Calculated properties

K3Na3Cd3Sn2PbS12 (C2) by TPSSh (remark: doubtful: it includes the strain energy of another functional's geometry) → energy of mixing from KNaCdSnS4 and KNaCdPbS4 in the I-4 structure 0.097 meV/atom
K3Na3Cd3SnPb2S12 (C2) by LDA (remark: doubtful: it includes the strain energy of another functional's geometry) → energy of mixing from KNaCdSnS4 and KNaCdPbS4 in the I-4 structure 0.117 meV/atom